Task: estimate the DFT-LDA result for Cd$_{4}$SnS$_{3}$Se$_{2}$ (space group Imm2) (remark: doubtful: it includes the strain energy of another functional's geometry).
Answer: formation energy -0.52 eV/atom

Task: estimate the DFT (r2SCAN) result for TiRuTe (space group F-43m).
Answer: formation energy -0.69 eV/atom

Task: estimate the DFT (r2SCAN) result for Zr$_{2}$CN (space group P3m1).
Answer: formation energy -1.55 eV/atom

Q: What does DFT (PBEsol) give for MgGeN$_{2}$ (space group I-42d)?
A: The formation energy is -0.68 eV/atom.

Task: estimate the DFT-LDA result for NbSnPtS$_{6}$ (space group P3m1) (remark: doubtful: it includes the strain energy of another functional's geometry).
Answer: formation energy -0.72 eV/atom

Task: estimate the PBEsol+SOC result for rock-salt HfC (space group Fm-3m).
Answer: formation energy -1.02 eV/atom
Experiment gives HfC (Fm-3m) a formation enthalpy of -227 kJ/mol (298 K, combustion calorimetry).

Task: estimate the OFR2 result for PdAuSn (space group I4mm).
Answer: formation energy -0.27 eV/atom

Q: What does AM05 give for LiTiPdTl (space group F-43m)?
A: The formation energy is -0.31 eV/atom.

Q: What does DFT (PBEsol) give for FeCoB (space group Ima2)?
A: The formation energy is -0.35 eV/atom.

Q: What does vdW-DF2 give for Ti$_{3}$FeIrGa$_{3}$ (space group P-6) (remark: doubtful: it includes the strain energy of another functional's geometry)?
A: The formation energy is -0.34 eV/atom.

Task: estimate the optB88-vdW result for AgInTeSe (space group P1) (remark: doubtful: it includes the strain energy of another functional's geometry).
Answer: formation energy -0.23 eV/atom

Q: What does optB88-vdW give for CaLiAuAl (space group Cmc2$_{1}$) (remark: doubtful: it includes the strain energy of another functional's geometry)?
A: The formation energy is -0.61 eV/atom.

Task: estimate the PBEsol+SOC result for TaW$_{2}$Ru$_{2}$ (space group I4/mmm) (remark: doubtful: it includes the strain energy of another functional's geometry).
Answer: formation energy 0.15 eV/atom

Task: estimate the DFT (PBEsol) result for Pt$_{3}$Pd$_{6}$TlCd$_{2}$ (space group C2/m).
Answer: formation energy -0.20 eV/atom

Q: What does DFT (PBEsol) give for NaLiCdSnS$_{3}$Se (space group P1)?
A: The formation energy is -0.78 eV/atom.

Q: What does DFT (r2SCAN) give for AgTlSiSe$_{4}$ (space group I-4)?
A: The formation energy is -0.38 eV/atom.

Q: What does rVV10 give for LuSc$_{2}$Sn$_{3}$O$_{6}$ (space group C2/m) (remark: doubtful: it includes the strain energy of another functional's geometry)?
A: The formation energy is -2.62 eV/atom.

Task: estimate the SCAN result for MgSc$_{2}$Zr (space group P4/mmm).
Answer: formation energy -0.05 eV/atom

Task: estimate the DFT (r2SCAN) result for Ti$_{2}$Bi$_{5}$O$_{12}$ (space group C2/m).
Answer: formation energy -1.87 eV/atom

Task: estimate the PET-OMat-S (machine-learned potential) result for Sc$_{4}$Ga$_{3}$Si$_{5}$ (space group Cm).
Answer: formation energy -0.44 eV/atom

Task: estimate the DFT (PBEsol) result for ScGa$_{2}$AlN$_{4}$ (space group Amm2).
Answer: formation energy -1.03 eV/atom

Task: estimate the r2SCAN+D3(BJ) result for Ti3SO5 (space group P31m).
Answer: formation energy -2.89 eV/atom

Q: What does SevenNet-l3i5 (machine-learned potential) give for BaCu$_{2}$Ga (space group R-3m)?
A: The formation energy is -0.24 eV/atom.

Task: estimate the hybrid DFT (HSE06) result for HfTaW (space group Imma).
Answer: formation energy -0.05 eV/atom